Calculated properties

r2SCAN run on Sr3Ga3N5 in P-1, No. 2 finished: frequency ω of the strongest infrared-active mode = 432 cm^-1, intensity of the strongest IR band = 2215 km/mol, total infrared intensity = 10724 km/mol, highest LO frequency of the IR-active modes = 717 cm^-1
r²SCAN+rVV10 and r²SCAN run on PtN2S2 in C2/m, No. 12 finished: frequency ω of the strongest infrared-active mode = 319 cm^-1, intensity of the strongest IR band = 152 km/mol, total infrared intensity = 296 km/mol, highest LO frequency of the IR-active modes = 333 cm^-1